[HSE06 hybrid DFT] HfZrO4 (Pc, no. 7), F(O)–Ta(Hf) center, polar orthorhombic phase, Hf and Zr in alternate (001) planes, charge -1, spin 1/2, on the O site with 2 Hf and 2 Zr at a mean 2.19 Å, about C1 symmetry, nucleus: Ta with 6 O at 1.99 to 2.42 Å and 1 Zr at 2.91 Å, part of the defect and with the most spin (remark: transition-metal guests' couplings missed their lab check; this charge is never the stable one; much of the isotropic part may be the PAW potential's error; the PAW potential made test molecules' isotropic parts too large; the orbital term is left out, and may be large; the isotropic part lacks core polarization; in a test radical the isotropic part was over 25% off the all-electron value): isotropic ¹⁸¹Ta hyperfine coupling a = -155 MHz